DFT results

r2SCAN+rVV10 predicts that Mg₅CdS₆ (P31m) has a hole self-trapping energy of 0.23 eV and a depth of the self-trapped hole's level of 1.47 eV.
DFT (r2SCAN) gives SmGeO (R-3m) (remark: no self-trapped carrier was found) a hole self-trapping energy of 0.00 eV.
r2SCAN+rVV10 gives AsS2 (C2) (remark: no self-trapped carrier was found) a hole self-trapping energy of 0.00 eV.
DFT (r2SCAN) predicts that MgZrO₃ (R-3) has a hole self-trapping energy of 0.74 eV, a depth of the self-trapped hole's level of 1.99 eV and a depth of the level of a hole self-trapped on O of 1.99 eV.
DFT (r2SCAN) gives Cd₂Ge₂As₃P (C2) (remark: no self-trapped carrier was found) a hole self-trapping energy of 0.00 eV.
r2SCAN+rVV10 gives ZnInON (Pca2₁) (remark: no self-trapped carrier was found) a hole self-trapping energy of 0.00 eV.
DFT (r2SCAN) gives PtN₂ (Pa-3) (remark: no self-trapped carrier was found) a hole self-trapping energy of 0.00 eV.
r2SCAN+rVV10 predicts that MgHg₄Te₅ (I-4) (remark: no self-trapped carrier was found) has a hole self-trapping energy of 0.00 eV.
DFT (r2SCAN) gives Ge₂SiS₆ (Ibam) (remark: no self-trapped carrier was found) a hole self-trapping energy of 0.00 eV.
DFT (r2SCAN) predicts that CaHfO₃ (R-3) has a hole self-trapping energy of 0.69 eV, a depth of the self-trapped hole's level of 2.13 eV and a depth of the level of a hole self-trapped on O of 2.13 eV.
DFT (r2SCAN) gives Ti₃Sb₄O₁₂ (Ccc2) a hole self-trapping energy of 0.62 eV and a depth of the self-trapped hole's level of 1.63 eV.
r2SCAN+rVV10 predicts that CdZn₄Se₄S (Imm2) (remark: no self-trapped carrier was found) has a hole self-trapping energy of 0.00 eV.
r2SCAN+rVV10 gives SnC₆P₂H₁₈Cl₄ (P2₁/c) a hole self-trapping energy of 0.648 eV and a depth of the self-trapped hole's level of 2.38 eV.
DFT (r2SCAN) gives AgGaOS (P21/c) (remark: no self-trapped carrier was found) a hole self-trapping energy of 0.00 eV.
DFT (r2SCAN) predicts that Mg₃Se₂S (Cmc2₁) has a hole self-trapping energy of 0.34 eV and a depth of the self-trapped hole's level of 1.69 eV.
r2SCAN+rVV10 gives MgS (F-43m) a hole self-trapping energy of 0.195 eV and a depth of the self-trapped hole's level of 0.80 eV.
DFT (r2SCAN) predicts that CuIn₂PS₂ (I-4m2) (remark: no self-trapped carrier was found) has a hole self-trapping energy of 0.00 eV.
r2SCAN+rVV10 predicts that SrWO₄ (P4/nbm) has a hole self-trapping energy of 0.732 eV and a depth of the self-trapped hole's level of 2.03 eV.
DFT (r2SCAN) gives Li₄TiO₄ (Cmcm) a hole self-trapping energy of 0.67 eV and a depth of the self-trapped hole's level of 1.71 eV.
r2SCAN+rVV10 predicts that Ga₂AlAsTe₃ (Cm) (remark: no self-trapped carrier was found) has a hole self-trapping energy of 0.00 eV.
DFT (r2SCAN) predicts that rock-salt SrO (Fm-3m) has a hole self-trapping energy of 0.35 eV and a depth of the self-trapped hole's level of 1.33 eV.
DFT (r2SCAN) predicts that rhombohedral Ba₂BiSbO₆ (remark: no self-trapped carrier was found) has a hole self-trapping energy of 0.00 eV.
DFT (r2SCAN) predicts that NdZnSbO (P4/nmm) (remark: no self-trapped carrier was found) has a hole self-trapping energy of 0.00 eV.
DFT (r2SCAN) predicts that SrCeO₃ (R-3) has a hole self-trapping energy of 0.30 eV and a depth of the self-trapped hole's level of 0.80 eV.